Computed values

In2Sc3Se6 (C2/m, No. 12)
functional: r2SCAN+rVV10
shear modulus: 29 GPa
Young's modulus: 72 GPa

CaGd2Te4 (C2/m, No. 12)
functional: r2SCAN meta-GGA
density: 5.71 g/cm³
energy above competing phases: 2 meV/atom
cohesive energy: 4.48 eV/atom

α-O3SiSr (C2/c, No. 15)
functional: r2SCANh
formation energy: -3.3 eV per atom
experimental value: formation enthalpy = -1601 kJ/mol, or -3.319 eV/atom (298 K)

Ag2CuSbTe4 (I-42m, No. 121), (102) facet
functional: r2SCAN meta-GGA
surface energy: 0.2 J/m²

Ge2SrZn4 (Cmmm, No. 65)
functional: r2SCAN meta-GGA
bulk modulus: 66 GPa

BiLiSr (Pnma, No. 62), carriers: holes
functional: HSE06 without spin-orbit coupling, at 300 K
density-of-states mass of the holes in HSE06 without spin-orbit coupling: 0.36 mₑ

CaCo2Ga3 (Cmcm)
functional: r2SCAN+DMFT at 600 K with a fixed double counting
resistivity's change with a tenth of the assumed scattering rate: 67 %

Ba3Ga4O9 (P-1, No. 2), gap: HSE06, wavelength: 589, thickness: 500
functional: r2SCAN with independent particles and HSE06's gap
spread of the onset of absorption between polarisations: 0.20 eV
absorption coefficient at 589 nm: 0.00 per μm
limiting solar efficiency of a film 500 nm thick: 0.0 %
electronic permittivity by independent particles: 3.11
Abbe number: 42.8

BiSb4Te7 (P-3m1, No. 164)
functional: optB86b-vdW
calculated band gap: 0.0 eV

MgIn2N2 (R-3m)
functional: HSE06 hybrid DFT
calculated least direct gap: 1.08 eV

GaGe2Sb (R3m, No. 160)
functional: r2SCAN meta-GGA
shear modulus: 41 GPa
Young's modulus: 100 GPa

CaMnNaO4 (Pnma, No. 62)
functional: r2SCAN+U
largest atomic moment: 1.55 μB
magnetisation: 0.00 T
lead of parallel spins over the best other order: -2 meV per magnetic atom

Cl2Cu (P-1, No. 2)
functional: HSE06 hybrid DFT
calculated least direct gap: 2.48 eV

SiTe4Zn2 (I-42m, No. 121)
functional: HSE06 hybrid DFT
calculated least direct gap: 2.37 eV

BrCl2K3 (Immm, No. 71)
functional: optB86b-vdW
magnetic moment: 0.0 μB per atom

Mg4O5Zn (C2/m, No. 12), temperature: 300
functional: DFT (PBEsol)
lattice thermal conductivity along c at 300 K by the Boltzmann equation in PBEsol: 12.20 W/(m K)